Computed values

According to DFT (PBE), Tm3Co4Ni3B2 (space group C2/m) has an E$_{f}$ of -0.5 eV atom⁻¹. At the DFT (PBE) level, MgIn3 (space group Pmmn) shows an average volume per atom of 26 Å^3/atom.